DFT results

formula; space group; theory; remark; bulk modulus B [GPa]
In2Ga2NSb3; R-3m, No. 166; DFT-r2SCAN; -; 71
Nb2MoRu; Fm-3m, No. 225; SOGGA11; -; 217
Pt2RhCo4Ni; P4/mmm, No. 123; MACE-MPA-0 (machine-learned potential); -; 221
Ni6Al5Ge; Cmmm, No. 65; DFT-PBEsol; -; 174
HfSn2O6; P-31m; MACE-MPA-0 (machine-learned potential); -; 182
GaCu2Ag; P4/mmm, No. 123; PET-OMat-S (machine-learned potential); -; 108
VCo7; P-6m2, No. 187; DFT-r2SCAN; doubtful; 213
Na2In2S3Te; C2, No. 5; PET-OMat-S (machine-learned potential); -; 26
Ag2NiSiTe4; I-42m, No. 121; MACE-MPA-0 (machine-learned potential); -; 45
Zr2Co2Li; Immm, No. 71; PET-OMat-S (machine-learned potential); -; 108
La2Pd2Au3; C2/m, No. 12; PET-OMAD-S (machine-learned potential); -; 99
SrAg3; Pmmn; MACE-MPA-0 (machine-learned potential); -; 31